DFT results

| Crystal | System | Method | Remark | Infrared intensity (per cell, field normal to the surface) [km/mol] |
|---|---|---|---|---|
| α-cristobalite SiO2(101) with 4.9 single silanols per nm² | band of the Si-O stretch of OH bonded to Si (mixed with the bend of OH bonded to Si; motion of the slab's own bonds; the higher in wavenumber of 2 such; 5 modes per cell) at the reacting site before the step B-O-H* + HfCl4 → B-O-HfCl3* + HCl (earlier: BCl3 binds at O-H and loses Cl as HCl, then H2O replaces the grafted group's Cl with OH, releasing HCl (twice)), 1.6 nm² cell | rev-vdW-DF2 | not checked against measurements | 350 |